LDA predicts that AuNiZrSi2 (space group I-4m2, No. 119) has a density of states within about 0.2 eV of the Fermi energy of 0.352 states/eV per atom.